a (101̄0)-oriented Sc₄AlN₃ surface (space group P6₃/mmc) was studied in DFT-r2SCAN, where its adsorption energy of intact H₂ (r²SCAN) equals -0.09 eV.